Computed values

A neutral N monovacancy (VN) in Ti4AlSiN2 (P-6m2, hexagonal) (supercell size: 32 atoms) was studied in PBEsol, where its density of states within about 0.4 eV of the Fermi level equals 0.516 states/eV per atom. Within r²SCAN-L, a substitutional Bi impurity at the P site (BiP) in MnP-type WP (1 in every 16 substituted) is found to have a density of states within about 0.4 eV of the Fermi level of 0.505 states/eV per atom. Within HSEsol, a substitutional Ta impurity at the Sc site (TaSc) in LaScNi4 intermetallic (F-43m, cubic) (1 in every 4 substituted) is found to have a density of states within about 0.4 eV of the Fermi level of 0.527 states/eV per atom. Within BEEF-vdW, Cu3SbS4 (P-43m) is found to have a density of states within about 0.4 eV of the Fermi level of 0.360 states/eV per atom.